Y2Si3 (Fdd2), on the lattice of Sc2Si3 by r2SCAN -> electron-phonon resistivity at 300 K 30.0 μΩ cm
BaPt₂Li₄ (I4/mmm) by MACE-MPA-0 (machine-learned potential) (remark: without LO-TO splitting) -> highest phonon wavenumber at q = 0 (without LO–TO splitting) 395 1/cm
HfVSn (I4/mmm) by PBEsol -> compression modulus 138 GPa
ordered Pt₅In₀.₅Ga₀.₅ (C2/m) by rSCAN (remark: doubtful: it includes the strain energy of another functional's geometry) -> mixing energy relative to Pt₅In and Pt₅Ga in the Cmmm structure 7.631 meV atom⁻¹
AgCuIn2Se4 (I-4) by r2SCAN -> V/N 26.2 A^3/atom
ZrTi₂InC (P4/mmm) by PET-OMat-S (machine-learned potential) -> elastic stiffness coefficient c44 62.30 GPa, isotropic Poisson ratio (VRH) 0.254, longitudinal sound velocity v_l (polycrystalline) 6.226 km s⁻¹, polycrystalline transverse sound velocity 3.577 km s⁻¹, Debye temperature derived from elastic moduli 463.3 K
Ni₇Ag (Fm3̄m) by PBEsol+SOC (remark: doubtful) -> mean density of states in a window of roughly ±0.2 eV centred on E_F 1.534 states/eV per atom
HfTi₂InB (P4/mmm) by BEEF-vdW -> mean density of states in a window of roughly ±0.2 eV centred on E_F 0.702 states/eV per atom, VRH shear modulus G 90.26 GPa, Young's modulus (Voigt–Reuss–Hill average) 218.0 GPa, elastic stiffness coefficient c11 273.3 GPa, elastic stiffness coefficient c12 54.85 GPa, elastic stiffness coefficient c13 39.77 GPa
Sc₂HfAg (P4/mmm) by r2SCAN -> ρ_calc 7.256 g/cc, average nearest-neighbour interatomic distance 3.039 angstrom, unit-cell parameter a 3.216 angstrom, c lattice constant 8.326 angstrom, mean distance between the silver site and the 12 closest atoms 3.068 angstrom
MoSi2-type AlAu₂ by PET-OMAD-S (machine-learned potential) (remark: without LO-TO splitting) -> highest phonon wavenumber at q = 0 (without LO–TO splitting) 194 1/cm
TiRhPtIn (I-4m2), on the lattice of ScRhPtIn by r2SCAN -> mean density of states in a window of roughly ±0.2 eV centred on E_F 0.688 states/eV per atom, ⟨v_F⟩ 2.260 10⁵ m/s, isotropically averaged Drude plasma energy 2.377 eV, unscreened plasma frequency along c 3.136 eV, (ρλ)_avg over directions 27.66 10⁻¹⁶ Ω m², product of resistivity and electron mean free path along the c direction 19.10 10⁻¹⁶ Ω m²
Ag₄Al (C2/m), in the Ag₄In lattice by r2SCAN -> average nearest-neighbour interatomic distance 2.893 angstrom, mean distance between the aluminum site and the 12 closest atoms 2.940 angstrom
PdNb₂S₄Se₂ (C2/m) by rev-vdW-DF2 -> heat of formation -0.94 eV atom⁻¹
MgCu₂GeSe₄ (I4̄2m), +3% uniaxial deformation along [001], cell otherwise fixed by PET-OMat-S (machine-learned potential) -> lowest optical phonon frequency at Γ (imaginary shown as negative) 58.46 1/cm
RbLiZnS₂ (I4̄m2) by LDA -> heat of formation -1.25 eV atom⁻¹
ScBiSb₂Se₂Te₄ (Pm) by HSE06+D3(BJ) -> heat of formation -0.59 eV atom⁻¹
BaCu₃O₄ (Cmmm), (010) biaxial strain, ε_∥ = +3%, ε_⊥ = 0 by PET-OMat-S (machine-learned potential) (remark: without LO-TO splitting) -> highest phonon wavenumber at q = 0 (without LO–TO splitting) 486 1/cm
Li₂NaInCl₆ (R3), biaxially strained by -2.4% in the (101̄0) plane by r2SCAN -> lowest optical phonon frequency at Γ (imaginary shown as negative) 89.76 1/cm
ordered Mg₀.₂₅Zn₀.₇₅O (Amm2) by PBEsol+D3(BJ) -> V/N 12.1 A^3/atom
ZrSnPtSe₆ (Cm) by rVV10 (remark: doubtful) -> conduction-band effective mass 0.73 m_e
ordered YIn₀.₅Al₀.₅ (Amm2) by PBEsol (remark: without LO-TO splitting) -> highest phonon wavenumber at q = 0 (without LO–TO splitting) 268 1/cm
W₃S₈O (Cmmm) by GFN1-xTB (tight binding) (remark: without LO-TO splitting) -> highest phonon wavenumber at q = 0 (without LO–TO splitting) 582 1/cm
Mg₅NiO₆ (C2/m) by HISS -> V/N 9.1 A^3/atom
InGaTe₃ (Cmc2₁) by PET-MAD-S 1.6+D3(BJ) (machine-learned potential) -> V/N 31.8 A^3/atom